DFT results

crystal & case & theory & remark & energy relative to 0.5 perovskite CaTiO3 + 0.5 perovskite YAlO3 [meV per formula unit] \\
\hline
perovskite-type CaTiO3 in which yttrium replaces 4 of the calcium atoms and aluminum replaces 4 of the titanium atoms in 8 formula units & single quasirandom configuration, fully relaxed at zero pressure & r²SCAN+rVV10 & not checked against measurements; the perovskite cell's tilts and polarity may come from its cation order & 69.1 \\